Calculated properties

Compound  Case  Functional  Remark  ¹⁷O C_Q [MHz]  Asymmetry parameter of the nuclear quadrupole interaction
amorphous In-Ga-Zn oxide (In:Ga:Zn = 1:3:2)  O atom (bonded to 2 Ga and 1 Zn; 3.04 Å from the defect) at an O vacancy holding two H (charge 0; as two H on metals; the missing O was bonded to 2 Ga and 1 Zn; nearest metals Ga at 1.7 Å, Zn at 2.0 Å, Ga at 2.0 Å, Ga at 3.1 Å and In at 3.4 Å)  r2SCAN meta-GGA  such values missed their lab check; a learned potential made the glass  5.66  0.53